Calculated properties

formula  symmetry  case  theory  remark  work function [eV]  measured
cubic TaRhCuGa(110)  F-43m, cubic  8.6 Å thick layer  r2SCAN meta-GGA  doubtful  4.70  -
hexagonal Ca2Mg3Ag(10-10)  P63/mmc, hexagonal  15.8 Å thick layer  DFT-LDA  -  3.24  -
hexagonal Sc2HfZn6(10-10)  P6/mmm, hexagonal  19.3 Å thick layer  optB88-vdW  -  4.26  -
C40 niobium disilicide(0001)  P6222, hexagonal  6.6 Å thick layer  r2SCAN meta-GGA  -  4.08  NbSi2 (P6222): work function = 4.34 eV
V6Ga2C  -  (101) film, about 9 Å thick (on the ordered crystal's own axes), with Ta for the outermost V  r2SCAN meta-GGA  -  3.99  -
MgYSc4  P4/mmm  (101) surface, 9.6 Å film  MS1  -  3.05  -
monoclinic RhPt2Pd8(001)  C2/m, monoclinic  11.8 Å thick layer  BLYP  -  4.52  -
Pd3Te2  Cmcm  (100) surface, 3.9 Å film  HSE06 hybrid DFT  -  4.75  -
cubic RuAl12(001)  Im-3, cubic  3.7 Å thick layer  HSE06 hybrid DFT  doubtful  4.09  -
orthorhombic TaPd2(100)  Immm, orthorhombic  5.7 Å thick layer  DFT (PBEsol)  -  4.51  -
Sr4Ag  I4/m  (001) surface, 6.0 Å film  r2SCAN+D3(BJ)  -  2.78  -
triclinic V2Mo13(010)  P-1, triclinic  12.7 Å thick layer  r2SCAN meta-GGA  -  4.04  -
LaPdGe2Si  -  (100) thin film, thickness t ≈ 11 Å (ordered-cell indices), Pr substitution at the outermost La sites  DFT (PBEsol)  -  4.06  -
orthorhombic AgCu3(110)  Imma, orthorhombic  7.9 Å thick layer  r2SCAN+D3(BJ)-ATM+SOC  -  4.34  -
tetragonal MgPdAu6(100)  I4/mmm, tetragonal  4.0 Å thick layer  HSE06 hybrid DFT  -  4.88  -
Zr2ZnSi  Amm2  (010) surface, 7.6 Å film  DFT (PBEsol)  -  3.85  -
orthorhombic Pd4BiAs3(010)  Imm2, orthorhombic  12.0 Å thick layer  optB88-vdW  -  5.12  -
cubic PtBiS(001)  P213, cubic  9.4 Å thick layer  r2SCAN meta-GGA  -  4.56  -
tetragonal W8Cr(110)  I4/mmm, tetragonal  13.2 Å thick layer  HISS  -  5.16  -
orthorhombic Na2PtS2(100)  Immm, orthorhombic  10.6 Å thick layer  HSE06 hybrid DFT  doubtful  4.35  -
orthorhombic MgNi2H3(110)  Cmce, orthorhombic  6.0 Å thick layer  HSE06 hybrid DFT  -  4.25  -
rhombohedral Au2CuZn4(0001)  R-3m, rhombohedral  13.6 Å thick layer  HSE06 hybrid DFT  -  4.00  -
tetragonal LaPd2SbP(100)  P4/nmm, tetragonal  6.7 Å thick layer  r2SCAN+SOC  -  4.07  -
monoclinic CoNiTe4(010)  C2/m, monoclinic  7.7 Å thick layer  r2SCAN meta-GGA  -  4.74  -